DFT results

When a free-standing 0.59 nm thick (101) film of MoSi2 (I4/mmm) (6 atomic planes, both surfaces ending in Si 0.99 Å above the adjacent Mo plane as cut, ordered Cl overlayer adsorbed on the upper surface at a coverage of 7.4 atoms nm⁻²) is calculated with r2SCAN, the density of states at the Fermi level (per atom of the conductor) is 0.293 states/(eV atom).
When antisite disorder in TaSi2 (P6222) (LRO parameter 0.76, ordered = 1, random = 0) is calculated with PBEsol, the density of states at the Fermi level is 0.35 states/(eV atom) and the energy above the perfect crystal is 0.238 eV/atom.
When a free-standing 1.35 nm thick (100) film of Ir (Fm-3m) (7 atomic layers) is calculated with RPBE on rescaled r²SCAN geometries, the density of states at the Fermi level is 1.09 states/(eV atom).
When a free-standing 0.92 nm diameter [2-1-10] nanowire of TaN (P-6m2) (modeled as a periodic Ta9N9 cell of 18 atoms) is calculated with r2SCAN (remark: magnetic here, unlike the bulk, perhaps spuriously; functionals differ widely on its moments), the density of states at the Fermi level is 0.257 states/(eV atom).
We ran PBEsol + non-self-consistent spin-orbit coupling on rescaled r²SCAN geometries on a free-standing 0.47 nm diameter [001] nanowire of RhSi (Pnma) (modeled as a periodic Rh4Si4 cell of 8 atoms) (remark: partly reconstructed from the ideal cut) and found that its density of states at the Fermi level (broadened, with the Fermi level inside its gap) is 0.0405 states/(eV atom).
We ran r²SCAN on PBEsol geometries on randomly placed interstitial O atoms in Ru (P63/mmc) (defect-to-lattice-site ratio 3.1:100) and found that its density of states at the Fermi level is 0.78 states/(eV atom).
We ran r²SCAN on PBEsol geometries on the amorphous phase of Ru65P35 (liquid-quenched) (remark: a learned potential made the glass) and found that its density of states at the Fermi level is 0.65 states/(eV atom).
When randomly placed Zr vacancies in Al3Zr (Pm-3m) (Zr-site fraction 23%, overall site fraction 5.8/100) is calculated with PBEsol, the density of states at the Fermi level is 0.33 states/(eV atom).
When a free-standing 1.72 nm diameter [110] nanowire of Pt (Fm-3m) (43 atoms in one repeat length) is calculated with PBEsol + non-self-consistent spin-orbit coupling, the density of states at the Fermi level is 1.84 states/(eV atom).
When randomly placed interstitial H atoms in NiSi (Pnma) (12.0 per 100 lattice sites) is calculated with PBEsol, the density of states at the Fermi level is 0.31 states/(eV atom).
We ran LDA on PBEsol geometries on randomly placed Co atoms on Al sites in CoAl (Pm-3m) (defect concentration 12% on the Al sublattice, 6.1 per 100 sites overall, FM starting configuration) and found that its density of states at the Fermi level is 0.76 states/(eV atom).
When randomly placed Al atoms on Rh sites in RhAl (Pm-3m) (Rh-site fraction 6%, overall site fraction 2.8/100) is calculated with LDA on PBEsol geometries, the density of states at the Fermi level is 0.35 states/(eV atom).